First-principles data

NiSe2V2O10 (space group P-1), Vac_O^{×} (site 5 of 5), 30-atom cell; SCAN+rVV10; net spin magnetization integrated over the cell: 6 μB; largest local spin magnetic moment μ_spin: 1.673 μB